Calculated properties

* Ho(SeO3)Cl in Pnma: r²SCAN B_0 45 GPa
* trigonal BaSnP2Se8 in P-3: r²SCAN+rVV10 conduction-band effective mass parallel to the ab plane 0.16 m₀, electron effective mass along [001] 0.21 m₀
* monoclinic C7H8Cl2O4 in C2: HSE theoretical band gap 5.31 eV
* Sr3Au4In4 in Immm: r²SCAN electronic DOS at the Fermi energy 0.36 per eV per atom